Calculated properties

Calculations on ordered Bi<sub>3</sub>Sb<sub>2</sub>Se<sub>0.5</sub>S<sub>0.5</sub> in C2/m with PET-OMat-S (machine-learned potential) (remark: doubtful: the cell and its end members may not have kept one structure) yield a Bi<sub>3</sub>Sb<sub>2</sub>Se–Bi<sub>3</sub>Sb<sub>2</sub>S mixing energy (Immm endmembers as reference) of -1.475 meV per atom.